Computed values

crystal; symmetry; functional; result
Fr2Li2SiO4; P-1; r2SCAN; "nearest neighbours (Si–O) 1.62 Å; nearest neighbours (Li–O) 1.89 Å; nearest neighbours (Fr–O) 2.94 Å; nearest neighbours (Fr–Li) 3.04 Å"
ScRh2Ga; P4/mmm; r2SCAN; "nearest neighbours (Rh–Ga) 2.68 Å; nearest neighbours (Sc–Rh) 2.68 Å"
Y2RuPtAl4; Amm2; r2SCAN; "nearest neighbours (Ru–Al) 2.55 Å; nearest neighbours (Pt–Al) 2.56 Å; nearest neighbours (Y–Ru) 2.82 Å; nearest neighbours (Y–Pt) 2.88 Å"
BaRhAl11; C2/m; r2SCAN; "nearest neighbours (Al–Al) 2.60 Å; nearest neighbours (Rh–Al) 2.60 Å; nearest neighbours (Ba–Al) 3.37 Å"
SrAg3Se3; R-3; r2SCAN+rVV10; "nearest neighbours (Ag–Se) 2.65 Å; nearest neighbours (Sr–Se) 3.08 Å"
YIr5Si2; Immm; r2SCAN; "nearest neighbours (Ir–Si) 2.31 Å; nearest neighbours (Y–Si) 3.11 Å"
Ag2ZnIn2; C2/c; r2SCAN; "nearest neighbours (Ag–Zn) 2.69 Å; nearest neighbours (Zn–In) 2.88 Å"
NiAl5; I4/mcm; r2SCAN; nearest neighbours (Ni–Al) 2.44 Å